{"formula": "monoclinic HfO2", "sg": "P21/c", "case": "Mg on Hf's site next to Sc on Hf's site, in its lowest form at each charge", "xc": "HSE06", "remark": "the pair may not be bound; not checked against measurements", "relaxation volume for q = -3, E_F at the VBM [Å³]": 3.1, "relaxation volume of the defect with charge -3, electron chemical potential at the CBM [Å³]": 3.0, "formation energy shift per percent of tensile biaxial (001) strain, q = -3, at E_F = E_V [meV/%]": -117, "dE_f/dε (uniaxial stress ∥ [100], tensile ε > 0, q = -3, E_F = E_VBM) [meV/%]": -131}
{"formula": "α-quartz SiO2", "sg": "P3221", "case": "Ge on Si's site next to Sn on Si's site, net spin 1 μB at charge -1 and 0 μB at charge -2", "xc": "r2SCAN + one-dimensional multiphonon theory with HSE06 coupling", "remark": "the same atoms are lower as another defect; the repulsion is overstated; such values missed their lab check badly, and real capture can be far faster", "direct multiphonon electron capture cross-section at 300 K, charge state -1 [cm²]": 2.1e-18}
{"formula": "α-Al2O3", "sg": "R-3c", "case": "Pt on Al's site, charge -2, spin 1/2, about C1 symmetry, nucleus: O with 3 Al at 1.76 to 1.89 Å and 1 Pt at 2.02 Å, 2.02 Å from the atom with the most spin", "xc": "PBEsol on HSE06 geometries", "remark": "this charge is never the stable one", "¹⁷O Fermi contact term [MHz]": -4.37, "¹⁷O anisotropic HFCC A_aniso (A∥ = A_iso + 2A_aniso) [MHz]": -6.80, "nuclear quadrupole coupling constant of ¹⁷O [MHz]": 1.90, "Voronoi spin population of the atom [electrons]": 0.045}